Simulation summary

compound, space group, case, theory, remark, E_vac − EF [eV]
Ta₄SnC₂P, -, "thin (11-20)-oriented layer, about 8 Å thick, orientation given in the ordered crystal's axes, with germanium in place of the outermost tin", GGA-PBEsol, -, 4.24
YPtAg2, I4/mmm, "(100) surface, 8.0 Å film", GGA-PBEsol, -, 3.94
CaCo2SiP, I4mm, "(100) surface, 7.6 Å film", HSE06, -, 4.17
Zr₈Au, I4/mmm, "(001)-oriented surface, film 6.3 angstroms in thickness", HSE06, -, 3.72
YSc₂Pd₄In, R-3m, "(10-10)-oriented surface, film 6.7 angstroms in thickness", r²SCAN, -, 3.40
Ti2MnTe6, -, "Cl substituting for Te (next to 2 Mn and 1 Ti) in a sheet, 1 in 18", GGA-PBEsol, -, 4.67
MgZrIrIn, F-43m, "(110)-oriented surface, film 4.6 angstroms in thickness", HSE12s, "doubtful: the k-mesh, or the interpolation on it, may be too coarse", 3.85
Ta₂WGe₆, C222, "(001)-oriented surface, film 6.7 angstroms in thickness", r²SCAN, -, 4.30
PdAuBi₆, R-3, "(11-20)-oriented surface, film 10.5 angstroms in thickness", GGA-PBEsol, -, 4.07
HfZrN₂, P-6m2, "(11-20)-oriented surface, film 7.9 angstroms in thickness", r²SCAN, -, 3.93
Ca₂N, -, "thin (11-20)-oriented layer, approximately 7 Å thick, with Ba on the outermost Ca sites", r²SCAN, -, 1.98
CaPtAl, Pbcm, "(010)-oriented surface, film 15.1 angstroms in thickness", rev-vdW-DF2, -, 3.56
CaIr2Sn2, P4/nmm, "(110) surface, 6.5 Å film", HSE06, -, 3.81
La₃GeS₂, Immm, "(100)-oriented surface, film 8.5 angstroms in thickness", GGA-PBEsol, -, 2.84
Ti₃WNi₂, P4/mmm, "(101)-oriented surface, film 11.7 angstroms in thickness", LDA, -, 3.84
Co, -, "thin (0001)-oriented layer, approximately 15 Å thick, with Ni on the outermost Co sites", r²SCAN, -, 4.95